DFT results

At the DFT (r2SCAN) level, F-doped Σ3 (111)[11̄0] symmetric tilt grain boundary of fcc Ir (substituting for Ir 2.2 Å from the boundary plane, one solute atom per 0.77 nm²) (remark: this method missed its lab check) shows a segregation energy from a substitutional site in bulk Ir (negative if bound) of -0.18 eV.

At the DFT (r2SCAN) level, O at the Ir(111)/β-Si₃N₄(0001) coincidence interface (substituting for Ir 0.2 Å from the interface plane, one solute atom per 1.60 nm², matched at 25:3 surface cells, rotated by 30°, Si3N4 strained by 3.2% and 3.2%) (remark: not checked against measurements; an idealized interface, with no sites tried inside the Si3N4; the solute relaxes over 1 Å off that site) shows a segregation energy from a substitutional site in bulk Ir (negative if bound) of -3.53 eV.

According to DFT (r2SCAN), Co at the coincidence interface of Ir(111) with O-terminated α-quartz SiO2(0001) (most stable interstitial site, one solute atom per 0.83 nm², matched at 13:4 surface cells, rotated by 13.9°, SiO2 strained by -0.4% and -0.4%) (remark: not checked against measurements; an idealized interface, with no sites tried inside the SiO2; the partner has distorted) has a segregation energy from a substitutional site in bulk Ir (negative if bound) of -0.85 eV.

At the DFT (r2SCAN) level, O dopant at the coincident-lattice interphase boundary between Ir(111) and body-centred cubic Ta(110) (one solute atom per 0.77 nm², matched at 6:5 surface cells, rotated by 19.5°, Ta strained by 0.8% and -1.3%) (remark: not checked against measurements; an idealized interface, with no sites tried inside the Ta) shows a segregation energy from a substitutional site in bulk Ir (negative if bound) (most stable site) of -5.54 eV.

At the DFT (r2SCAN) level, Th segregant at the N-terminated Ir(111)/TiN(111) coincidence interface (substituting on the most open Ir site, one solute atom per 1.02 nm², matched at 16:13 surface cells, rotated by 13.9°, TiN strained by 0.8% and 0.8%) (remark: not checked against measurements; an idealized interface, with no sites tried inside the TiN; the solute relaxes over 1 Å off that site) shows a segregation energy from a substitutional site in bulk Ir (negative if bound) of -3.53 eV.

According to DFT (r2SCAN), F at the coincidence interface of Ir(111) with Al-terminated α-Al2O3(0001) (substituting on the most open Ir site, one solute atom per 0.77 nm², matched at 3:1 surface cells, rotated by 30°, Al2O3 strained by -1.1% and -1.1%) (remark: not checked against measurements; an idealized interface, with no sites tried inside the Al2O3; the cell's two interfaces act on each other across the thin layer; the solute relaxes over 1 Å off that site) has a segregation energy from a substitutional site in bulk Ir (negative if bound) of -2.19 eV.

According to DFT (r2SCAN), P at the coincidence interface of Ir(111) with Si-terminated 3C-SiC(111) (substituting on the most open Ir site, one solute atom per 0.77 nm², matched at 4:3 surface cells, rotated by 30°, SiC strained by 1.9% and 1.9%) (remark: not checked against measurements; an idealized interface, with no sites tried inside the SiC) has a segregation energy from a substitutional site in bulk Ir (negative if bound) of -1.48 eV.